{"compound": "Ag2Ba2AsSb", "space_group": "P-6m2, #187", "system": "Te-on-As substitution, 1 out of 4", "method": "AM05", "remark": "doubtful: it includes the strain energy of another functional's geometry", "substitution energy [eV]": -0.23}
{"compound": "GeSiCSn", "space_group": "I2_12_12_1, #24", "system": "N-on-C substitution, 1 out of 8", "method": "SevenNet-0 (machine-learned potential)", "substitution energy [eV]": -1.57}
{"compound": "GaPd7As2", "space_group": "I4/mmm, #139", "system": "Pb-on-Ga substitution, 1 out of 5", "method": "DFT (r2SCAN)", "substitution energy [eV]": 0.86}
{"compound": "Co2Sc5As", "space_group": "Fmmm, #69", "system": "P-on-As substitution, 1 out of 4", "method": "PET-OMAD-S (machine-learned potential)", "substitution energy [eV]": -0.14}
{"compound": "AlIn3Sc2N6", "space_group": "P2/m, #10", "system": "P-on-N substitution (next to 2 Al, 3 In and 1 Sc), 1 out of 12", "method": "DFT (r2SCAN)", "substitution energy [eV]": 2.32}
{"compound": "BeRbI3", "space_group": "C2/m, #12", "system": "Te-on-I substitution (3-fold site), 1 out of 18", "method": "PET-OMat-S (machine-learned potential)", "substitution energy [eV]": 1.63}
{"compound": "anti-bixbyite magnesium nitride", "system": "Pd-on-Mg substitution, 1 out of 24", "method": "DFT (r2SCAN)", "substitution energy [eV]": 4.03}
{"compound": "NiCu3Te4", "space_group": "P-43m, #215", "system": "Bi-on-Te substitution, 1 out of 16", "method": "mBEEF", "remark": "doubtful: it includes the strain energy of another functional's geometry", "substitution energy [eV]": 0.68}
{"compound": "Bi3SbSe3Te3", "space_group": "Cm, #8", "system": "As-on-Bi substitution (site 1 of 3), 1 out of 12", "method": "SevenNet-0+D3(BJ) (machine-learned potential)", "substitution energy [eV]": 0.69}
{"compound": "Fe2CaBaO6", "space_group": "P4/mmm, #123", "system": "Cd-on-Ca substitution, 1 out of 4", "method": "MS0", "remark": "doubtful: it includes the strain energy of another functional's geometry", "substitution energy [eV]": 5.27}
{"compound": "2H delafossite copper aluminum oxide", "system": "Zn-on-Cu substitution, 1 out of 8", "method": "DFT-PBEsol", "substitution energy [eV]": 0.71}
{"compound": "B2 CoGa", "space_group": "Pm-3m", "system": "Au substituting for Co, 1 in 16", "method": "N12", "substitution energy [eV]": 1.76}
{"compound": "pentamagnesium digallide (Mg5Ga2)", "space_group": "C2/c, #15", "system": "Cd-on-Ga substitution, 1 out of 8", "method": "SevenNet-l3i5 (machine-learned potential)", "substitution energy [eV]": 0.23}
{"compound": "CaB2H8", "space_group": "P4_2/m, #84", "system": "Mg-on-Ca substitution, 1 out of 4", "method": "hybrid DFT (HSE06)", "substitution energy [eV]": 2.04}
{"compound": "CrFe2Al", "space_group": "P4/mmm", "system": "Ti substituting for Cr, 1 in 8", "method": "DFT-PBEsol", "substitution energy [eV]": -1.27}
{"compound": "D022 vanadium trialuminide", "system": "Bi-on-Al substitution (site 1 of 2), 1 out of 27", "method": "r²SCAN+SOC", "remark": "doubtful: it includes the strain energy of another functional's geometry", "substitution energy [eV]": 3.56}